Relaxed structures from a DFT study of the gas-phase abstraction Ti(CH3)2Cp2 + CH3 → Ti(CH2)(CH3)Cp2 + CH4

They can include metastable forms and fragments. Learned potentials proposed many of the starting structures.

A free molecule (12 C, 15 H and 1 Ti atoms, doublet), relaxed in ωB97X-D3(BJ):
28
pbc="F F F"
Ti -0.138 -0.029 -0.033
C -2.016 0.045 -0.91
H -2.884 0.47 -0.381
H -2.317 -0.375 -1.881
C -0.846 -1.437 1.431
H -1.638 -0.991 2.052
H -0.037 -1.768 2.106
H -1.264 -2.331 0.942
C 1.674 -0.111 -1.575
H 2.239 0.79 -1.809
C 1.951 -1.016 -0.516
H 2.77 -0.94 0.198
C 0.992 -2.055 -0.571
H 0.938 -2.908 0.102
C 0.102 -1.772 -1.629
H -0.774 -2.36 -1.898
C 0.526 -0.57 -2.253
H 0.034 -0.072 -3.088
C -0.99 1.583 1.514
H -1.955 1.396 1.984
C 0.268 1.151 2.002
H 0.439 0.591 2.92
C 1.253 1.541 1.07
H 2.323 1.355 1.151
C 0.602 2.215 0.001
H 1.081 2.649 -0.876
C -0.781 2.252 0.287
H -1.551 2.698 -0.34

The reactants' complex (13 C, 19 H and 1 Ti atoms, doublet), relaxed in ωB97X-D3(BJ):
33
pbc="F F F"
Ti -0.209 0.228 0.474
C -0.519 1.227 2.342
H -0.254 2.292 2.251
H 0.118 0.779 3.121
H -1.565 1.168 2.687
C 1.868 0.76 0.516
H 2.435 0.396 -0.357
H 2.343 0.343 1.417
H 1.974 1.856 0.548
C -2.059 0.766 -0.902
H -2.964 0.163 -0.871
C -0.941 0.554 -1.753
H -0.832 -0.24 -2.489
C 0.002 1.574 -1.492
H 0.975 1.684 -1.969
C -0.524 2.406 -0.478
H -0.014 3.252 -0.02
C -1.8 1.915 -0.121
H -2.453 2.33 0.644
C 0.843 -1.919 0.487
H 1.859 -2.024 0.109
C -0.343 -2.013 -0.275
H -0.399 -2.232 -1.339
C -1.441 -1.787 0.598
H -2.494 -1.809 0.323
C -0.927 -1.558 1.894
H -1.512 -1.337 2.786
C 0.482 -1.63 1.823
H 1.172 -1.448 2.646
C 1.784 -1.424 -3.148
H 1.92 -2.506 -3.087
H 1.605 -0.952 -4.117
H 1.866 -0.812 -2.249
